Calculated properties

HSE06 on r²SCAN geometries predicts that a Ga atom (bonded to 4 O; 3.32 Å from the defect) at an O vacancy holding one H (charge +1; as H on metal; the missing O was bonded to 2 In, 1 Ga and 1 Zn; nearest metals Ga at 1.8 Å, Zn at 2.2 Å, In at 2.6 Å, In at 2.8 Å and Ga at 3.3 Å) in amorphous InGaZnO4 quenched at 270 K/ps (remark: such values missed their lab check; a learned potential made the glass) has a ⁷¹Ga C_Q of 14.1 MHz.